triclinic C9H9NO4 in P-1, triclinic | r2SCAN+rVV10 | stiffness coefficient c44: 8.7 GPa | stiffness coefficient c55: 5.3 GPa | stiffness coefficient c66: 3.0 GPa | stiffness coefficient c14: -4.1 GPa | stiffness coefficient c15: -2.6 GPa | stiffness coefficient c16: 0.4 GPa
Pt2GaGe in Pmmn | DFT (r2SCAN) | Pt 5d PDOS at E_F (states/eV/Pt atom): 0.21 | Ga 4s PDOS at E_F (states/eV/Ga atom): 0.061 | Ga 4p PDOS at E_F (states/eV/Ga atom): 0.30 | Ge 4s PDOS at E_F (states/eV/Ge atom): 0.064 | Ge 4p PDOS at E_F (states/eV/Ge atom): 0.38
livingstonite (HgSb4S8) | r2SCAN+rVV10 | effective electron mass in the b direction: 0.26 m0 | effective electron mass at 6° to the [101] direction: 0.43 m0 | electron effective mass at 20° from the a axis: 1.2 m0
orthorhombic Mg6IrPd5 in Cmmm, orthorhombic, 193Ir Mössbauer spectrum | DFT (r2SCAN) | chemical isomer shift of Ir relative to iridium metal: -0.14 mm/s
rhombohedral Sr3Pd8Cu in R3m, rhombohedral | DFT (r2SCAN) | mean Bader charge on strontium atoms: 1.35 e | mean Bader charge on palladium atoms: -0.52 e | mean Bader charge on copper atoms: 0.09 e
monoclinic CaLaFeSnO6 in Pc, monoclinic | r2SCAN+U | E_hull: 30 meV per atom | calculated density: 6.01 g/cc | E_form (SOC): -2.686 eV per atom
monoclinic Th2Te3O11 in P21/c, monoclinic | DFT (r2SCAN) | E_hull: 1 meV per atom | crystal binding energy relative to isolated atoms: 5.36 eV per atom | calculated density: 7.74 g/cc | E_form (SOC): -2.224 eV per atom
CaPd3Au2 in P6/mmm | DFT (r2SCAN) | bandwidth of hyperbolic dispersion: 0.00 eV | interband ε_2 averaged over 800–2500 nm: 28
cubic Cs2LiSmBr6 in Fm-3m, cubic | r2SCAN+rVV10 | average volume per atom: 33.7 A^3/atom
triclinic C15H14O4 in P-1, triclinic | hybrid DFT (HSE06) | calculated smallest valence-to-conduction band separation at the same k-point: 4.05 eV | calculated E_g (with SOC): 4.02 eV
trigonal KMnPuCl6 in P-31c, trigonal | hybrid DFT (HSE06) | calculated smallest valence-to-conduction band separation at the same k-point: 3.65 eV
tetragonal Ti4NbAu3 in P4/mmm, tetragonal | DFT (r2SCAN) | Ti–Nb nearest-neighbor distance: 2.78 Å | Ti–Au nearest-neighbor distance: 2.80 Å